1. rhombohedral Y₂ZnPt₃ in R3̄m, no. 166: HSE06 volume 18.4 Å^3/atom
2. orthorhombic Zr₂TiAg₃Zn₃In₃ in Cmm2, no. 35: HSE06 volume 18.6 Å^3/atom